Formula  Symmetry  System  Method  Result
CGe₂Si₃  P3m1, trigonal  -  DFT-PBEsol  unit cell dimension a 3.643 angstrom; lattice constant c 9.113 angstrom
AuIn₂Na₃  Fd-3m, cubic  neutral In self-interstitial (Inᵢ), cell size N_atoms = 24  DFT-r2SCAN  largest displacement magnitude among host-lattice atoms 0.202 angstrom
Cd₃MgO₆Zn₂  R3, rhombohedral  -  DFT-HSE06  calculated widest DOS gap near the Fermi level EF 1.815 eV; calculated HOMO-LUMO gap 1.815 eV
Ag₂Au₃In  Pmmn, orthorhombic  -  OFR2  average DOS within approximately ±0.4 eV of the Fermi level 0.278 states/eV per atom
Au₃Cu₅Sn₈  P3m1, trigonal  neutral Sn vacancy defect (Vac(Sn)) (site 6 of 8), 48-atom cell, μi = μi(pure element)  DFT-PBEsol  formation enthalpy 1.53 eV
(110)-oriented Al₃PtTaTi surface  Amm2, orthorhombic  slab thickness = 8.2 Å  DFT-HSE06  work function φ 4.20 eV
Zr2S  P-3m1  -  r2SCAN-L  average DOS within approximately ±0.2 eV of the Fermi level 0.386 states/eV per atom; mean Fermi velocity ⟨vF⟩ 3.691 10⁵ m/s
Hf3WC4  C2/m  (010) surface, 8.0 Å film  DFT-PBEsol  average DOS within approximately ±0.2 eV of the Fermi level 0.331 states/eV per atom
rock-salt GaAs  Fm-3m  -  DFT-r2SCAN  average DOS within approximately ±0.4 eV of the Fermi level 0.494 states/eV per atom
rock-salt ScS  Fm-3m  Nb substituting for Sc, 1 in 16  PBEsol+DMFT  largest screened d-shell local moment in the paramagnetic phase 0.198 Bohr magnetons; largest instantaneous d-electron local moment 1.694 Bohr magnetons
Ba3NiO4  R-3c  -  DFT-HSE06  calculated widest DOS gap near the Fermi level EF 3.483 eV; calculated HOMO-LUMO gap 3.483 eV; maximum site-projected spin moment 1.483 Bohr magnetons
(010)-oriented ordered Ga₀.₄Al₀.₆P₀.₈As₀.₂ surface  Imm2, orthorhombic  slab thickness = 3.9 Å  DFT-r2SCAN  electron affinity (EA) 3.62 eV